- Sr16Cu8O23 [P-1]: r2SCAN+U bulk elastic modulus 102 GPa
- Ti₄B₂C₂O [P6₃/mmc, #194]: r2SCAN room-temperature resistivity 32 μΩ·cm
- BaSrCrWO₆ [F4̄3m, #216]: r2SCAN rigidity modulus 106 GPa, elastic modulus (E) 266 GPa
- Ta₂O₃F₃ [C2/c, #15]: r2SCAN density 6.24 g/cc, signed distance to the hull of all other phases (positive above) 27 meV atom⁻¹, crystal binding energy relative to isolated atoms 6.61 eV/atom, Fermi-level density of states 0.33 per eV per atom
- alpha-zinc phosphate: r2SCAN calculated lowest direct bandgap 4.18 eV
- SrAl2O(BO3)2 [P6322]: r2SCAN E_form -3.1 eV/atom
- HgTe₃ [Im3̄m, #229], start: PBEsol: G0W0 from PBEsol excited-electron lifetime at 2 eV from one-shot GW on top of PBEsol 6.0 fs, inelastic mean free path λ for electrons at 2 eV from one-shot GW with a PBEsol starting point 7.1 nm, PBEsol+G0W0 quasiparticle lifetime of holes 2 eV below the Fermi level 6.4 fs, hole inelastic mean free path at 2 eV (G0W0 on top of PBEsol) 6.1 nm, inelastic mean free path λ for electrons at 5 eV from one-shot GW with a PBEsol starting point 2.7 nm
- CsCl-type LiAg(110): r2SCAN γ_surf 0.7 J m⁻²
- LaCeAl₂O₆ [R32, #155]: r2SCAN density 6.58 g/cc, crystal binding energy relative to isolated atoms 6.80 eV/atom
- Sr2AgSb [Fm-3m]: HSE06 calculated band gap 0.3 eV
- Cr₃SiB₄ [Pmmm, #47]: r2SCAN rigidity modulus 173 GPa, elastic modulus (E) 429 GPa
- NiBe3 [Immm], spin-orbit: if heavy: r2SCAN with the coupling to phonons electronic heat capacity coefficient calculated with r2SCAN, after any correction for spin-orbit interaction 2.64 mJ/(mol K²)